Calculated properties

wurtzite AlN with Mg on 12.5% of the cation sites and W on 4.17% of the cation sites (stress-free, one quasi-random Al40Mg6W2N48 cell) was studied in DFT-PBEsol (remark: the same calculation in r2SCAN+rVV10 missed its lab check), where its piezoelectric coupling coefficient k_t^2 equals 12.1 %.
wurtzite AlN co-doped with Zn (12.5% of cation sites) and Si (12.5% of cation sites) (0 GPa, Al36Zn6Si6N48 quasirandom supercell, single configuration) was studied in r2SCAN+rVV10 (remark: this method missed its lab check), where its piezoelectric coupling coefficient k_t^2 equals 4.7 %.
Within r2SCAN+rVV10, wurtzite AlN co-doped with Ca (12.5% of cation sites) and Hf (12.5% of cation sites) (0 GPa, Al36Ca6Hf6N48 quasirandom supercell, single configuration) (remark: this method missed its lab check) is found to have a piezoelectric coupling coefficient k_t^2 of 13.1 %.
Within DFT-HSE06, wurtzite AlN co-doped with Sr (8.33% of cation sites) and Hf (8.33% of cation sites) (0 GPa, Al40Sr4Hf4N48 quasirandom supercell, single configuration) (remark: the same calculation in r2SCAN+rVV10 missed its lab check) is found to have a piezoelectric coupling coefficient k_t^2 of 7.0 %.
wurtzite AlN with Mg on 8.33% of the cation sites and Hf on 8.33% of the cation sites ((0001) film at -1% biaxial strain, one quasi-random Al40Mg4Hf4N48 cell) was studied in DFT (LDA) (remark: the same calculation in r2SCAN+rVV10 missed its lab check), where its piezoelectric coupling coefficient k_t^2 equals 9.8 %.
wurtzite GaN with Zn on 6.25% of the cation sites and compensating vacancies on 2.08% of the N sites (0 GPa, Ga45Zn3N47 quasirandom supercell, single configuration) was studied in DFT-HSE06 (remark: not checked against measurements), where its piezoelectric coupling coefficient k_t^2 equals 1.8 %.
wurtzite Al0.67Sc0.33N doped with 16.7% La on the cation sites ((0001) film, equibiaxial strain +2%, one SQS realization, cell contents Al24Sc16La8N48) was studied in DFT (LDA) (remark: the same calculation in r2SCAN+rVV10 missed its lab check), where its piezoelectric coupling coefficient k_t^2 equals 22.0 %.
Within DFT-r2SCAN, wurtzite GaN doped with 8.33% In on the cation sites ((0001) film, equibiaxial strain +3%, one SQS realization, cell contents Ga44In4N48) (remark: not checked against measurements) is found to have a piezoelectric coupling coefficient k_t^2 of 4.0 %.
Within r2SCAN+rVV10, wurtzite AlN co-doped with Zn (12.5% of cation sites) and Ge (12.5% of cation sites) (0 GPa, Al36Zn6Ge6N48 quasirandom supercell, single configuration) (remark: this method missed its lab check) is found to have a piezoelectric coupling coefficient k_t^2 of 4.4 %.
Within DFT-HSE06, w-AlN:(Ca,O) with Ca substituting 8.33% of cations and O substituting 8.33% of anions (0 GPa, Al44Ca4N44O4 quasirandom supercell, single configuration) (remark: the same calculation in r2SCAN+rVV10 missed its lab check) is found to have a piezoelectric coupling coefficient k_t^2 of 9.2 %.
wurtzite GaN co-doped with Ca (4.17% of cation sites) and Zr (4.17% of cation sites) (0 GPa, Ga44Ca2Zr2N48 quasirandom supercell, single configuration) was studied in DFT-HSE06 (remark: not checked against measurements), where its piezoelectric coupling coefficient k_t^2 equals 2.9 %.
Within DFT (LDA), wurtzite GaN with Mg on 16.7% of the cation sites and Zr on 16.7% of the cation sites ((0001) film at 0% biaxial strain, one quasi-random Ga32Mg8Zr8N48 cell) (remark: not checked against measurements) is found to have a piezoelectric coupling coefficient k_t^2 of 11.4 %.
Within DFT (LDA), wurtzite AlN co-doped with B (4.17% of cation sites) and La (4.17% of cation sites) (0 GPa, Al44B2La2N48 quasirandom supercell, single configuration) (remark: the same calculation in r2SCAN+rVV10 missed its lab check) is found to have a piezoelectric coupling coefficient k_t^2 of 7.9 %.
Within DFT-r2SCAN, wurtzite GaN doped with 41.7% Sc on the cation sites ((0001) film, equibiaxial strain -3%, one SQS realization, cell contents Ga28Sc20N48) (remark: not checked against measurements) is found to have a piezoelectric coupling coefficient k_t^2 of 2.2 %.
Within r2SCAN+rVV10, wurtzite Al0.67Sc0.33N with Lu on 16.7% of the cation sites (stress-free, one quasi-random Al24Sc16Lu8N48 cell) (remark: this method missed its lab check) is found to have a piezoelectric coupling coefficient k_t^2 of 31.8 %.
Within DFT-r2SCAN, wurtzite AlN doped with 33.3% In on the cation sites ((0001) film, equibiaxial strain +1%, one SQS realization, cell contents Al32In16N48) (remark: the same calculation in r2SCAN+rVV10 missed its lab check) is found to have a piezoelectric coupling coefficient k_t^2 of 6.5 %.
Within DFT-PBEsol, wurtzite GaN co-doped with Be (25% of cation sites) and Hf (25% of cation sites) (0 GPa, Ga24Be12Hf12N48 quasirandom supercell, single configuration) (remark: not checked against measurements) is found to have a piezoelectric coupling coefficient k_t^2 of 6.5 %.
Within DFT-r2SCAN, hexagonal wurtzite GaN ((0001) epitaxial film, in-plane biaxial strain 0%) (remark: not checked against measurements) is found to have a piezoelectric coupling coefficient k_t^2 of 1.4 %.
Within DFT-HSE06, wurtzite GaN with Mg on 8.33% of the cation sites and O on 8.33% of the anion sites (stress-free, one quasi-random Ga44Mg4N44O4 cell) (remark: not checked against measurements) is found to have a piezoelectric coupling coefficient k_t^2 of 2.1 %.
wurtzite AlN doped with 8.33% Lu on the cation sites ((0001) film, equibiaxial strain -3%, one SQS realization, cell contents Al44Lu4N48) was studied in DFT (LDA) (remark: the same calculation in r2SCAN+rVV10 missed its lab check), where its piezoelectric coupling coefficient k_t^2 equals 3.9 %.
Within DFT (LDA), wurtzite ZnO doped with 41.7% Ca on the cation sites (0 GPa, Zn28Ca20O48 quasirandom supercell, single configuration) (remark: not checked against measurements) is found to have a piezoelectric coupling coefficient k_t^2 of 36.0 %.
wurtzite GaN co-doped with Ca (12.5% of cation sites) and Zr (12.5% of cation sites) (0 GPa, Ga36Ca6Zr6N48 quasirandom supercell, single configuration) was studied in r2SCAN+rVV10 (remark: not checked against measurements), where its piezoelectric coupling coefficient k_t^2 equals 6.9 %.
wurtzite AlN with In on 16.7% of the cation sites, with the dopants confined to every second basal plane (stress-free, Al40In8N48 cell) was studied in DFT-PBEsol (remark: the same calculation in r2SCAN+rVV10 missed its lab check), where its piezoelectric coupling coefficient k_t^2 equals 5.6 %.
wurtzite AlN co-doped with Mg (25% of cation sites) and Ta (12.5% of cation sites) (0 GPa, Al30Mg12Ta6N48 quasirandom supercell, single configuration) was studied in DFT-r2SCAN (remark: the same calculation in r2SCAN+rVV10 missed its lab check), where its piezoelectric coupling coefficient k_t^2 equals 14.1 %.
wurtzite Al0.75Sc0.25N co-doped with Mg (8.33% of cation sites) and Zr (8.33% of cation sites) (0 GPa, Al28Sc12Zr4Mg4N48 quasirandom supercell, single configuration) was studied in DFT-PBEsol (remark: the same calculation in r2SCAN+rVV10 missed its lab check), where its piezoelectric coupling coefficient k_t^2 equals 29.3 %.
wurtzite Al0.67Sc0.33N doped with 8.33% Gd on the cation sites (0 GPa, Al28Sc16Gd4N48 quasirandom supercell, single configuration) was studied in DFT-HSE06 (remark: the same calculation in r2SCAN+rVV10 missed its lab check), where its piezoelectric coupling coefficient k_t^2 equals 20.5 %.
wurtzite Al0.67Sc0.33N doped with 16.7% B on the cation sites ((0001) film, equibiaxial strain -3%, one SQS realization, cell contents Al24Sc16B8N48) was studied in DFT (LDA) (remark: the same calculation in r2SCAN+rVV10 missed its lab check), where its piezoelectric coupling coefficient k_t^2 equals 7.6 %.
Within DFT-PBEsol, wurtzite Al0.83Sc0.17N doped with 12.5% Y on the cation sites (0 GPa, Al34Sc8Y6N48 quasirandom supercell, single configuration) (remark: the same calculation in r2SCAN+rVV10 missed its lab check) is found to have a piezoelectric coupling coefficient k_t^2 of 18.7 %.
Within DFT (LDA), wurtzite Al0.75Sc0.25N doped with 16.7% Y on the cation sites ((0001) film, equibiaxial strain -2%, one SQS realization, cell contents Al28Sc12Y8N48) (remark: the same calculation in r2SCAN+rVV10 missed its lab check) is found to have a piezoelectric coupling coefficient k_t^2 of 16.4 %.
wurtzite GaN doped with 8.33% Sb on the cation sites (0 GPa, Ga44Sb4N48 quasirandom supercell, single configuration) was studied in DFT-HSE06 (remark: not checked against measurements), where its piezoelectric coupling coefficient k_t^2 equals 0.1 %.
Within DFT-r2SCAN, wurtzite AlN co-doped with B (8.33% of cation sites) and Y (8.33% of cation sites) (0 GPa, Al40B4Y4N48 quasirandom supercell, single configuration) (remark: the same calculation in r2SCAN+rVV10 missed its lab check) is found to have a piezoelectric coupling coefficient k_t^2 of 8.2 %.
wurtzite GaN doped with 50% In on the cation sites (0 GPa, Ga24In24N48 quasirandom supercell, single configuration) was studied in DFT-r2SCAN (remark: not checked against measurements), where its piezoelectric coupling coefficient k_t^2 equals 3.0 %.